First-principles data

Q: What does DFT (PBEsol) give for trigonal Nb3Co3Cu4 (space group P3m1)?
A: The heat of formation is 0.26 eV/atom.

Q: What does DFT (PBEsol) give for tetragonal CrFe2Cu (space group I4/mmm) (remark: doubtful)?
A: The heat of formation is 0.13 eV/atom.

Q: What does rVV10 give for tetradymite-type Sb2SeTe2?
A: The heat of formation is -0.18 eV/atom.

Task: estimate the hybrid DFT (HSE06) result for orthorhombic Rh2GaAs (space group Pmc2_1).
Answer: heat of formation -0.76 eV/atom

Q: What does DFT-LDA give for VAu6Cu (space group P4/mmm) (remark: doubtful: it includes the strain energy of another functional's geometry)?
A: The heat of formation is 0.07 eV/atom.

Task: estimate the r²SCAN+D3(BJ) result for Zr2S3Se (space group Pm).
Answer: heat of formation -1.79 eV/atom

Task: estimate the MACE-MPA-0 (machine-learned potential) result for cubic ZnCu7 (space group Fm-3m).
Answer: heat of formation -0.03 eV/atom

Q: What does DFT (r2SCAN) give for Ir6SnGe (space group P4/nbm)?
A: The heat of formation is -0.01 eV/atom.

Task: estimate the DFT (r2SCAN) result for Gd2NBi (space group P4/nmm).
Answer: heat of formation -1.45 eV/atom

Q: What does PET-OMat-S (machine-learned potential) give for monoclinic NiCuAl4 (space group C2/m)?
A: The heat of formation is -0.22 eV/atom.

Q: What does SevenNet-l3i5 (machine-learned potential) give for monoclinic Sc3SbO3 (space group C2/m)?
A: The heat of formation is -2.71 eV/atom.

Task: estimate the OFR2 result for hexagonal PtZn2Al (space group P6_3/mmc).
Answer: heat of formation -0.53 eV/atom

Q: What does OFR2 give for LiAgVF6 (space group P312) (remark: doubtful: it includes the strain energy of another functional's geometry)?
A: The heat of formation is -2.45 eV/atom.

Q: What does DFT (PBEsol) give for orthorhombic YGe2 (space group Cmcm)?
A: The heat of formation is -0.70 eV/atom.

Task: estimate the rev-vdW-DF2 result for trigonal Sr3Ta2HfO9 (space group P-3m1).
Answer: heat of formation -3.26 eV/atom

Q: What does DFT (r2SCAN) give for orthorhombic Ba2GaSn2 (space group Cmc2_1)?
A: The heat of formation is -0.59 eV/atom.